Simulation summary

DFT-PBEsol run on Mn2GaGe in I4mm finished: density of states within about 0.2 eV of the Fermi level = 0.651 states/eV per atom, mean Fermi velocity = 1.973 10⁵ m/s, spin polarisation near the Fermi level = 4.54 %